transition-state theory on r²SCAN-D4//PBE0-D3(BJ) gives the gas-phase reaction Ta(iPr)F4 → TaHF4 + propene (remark: not checked against measurements; the saddle lies below the separated products) a log10[k∞(200 °C)/s⁻¹] of -2.6, a log10[k∞(300 °C)/s⁻¹] of 0.0 and a log10[k∞(400 °C)/s⁻¹] of 1.9.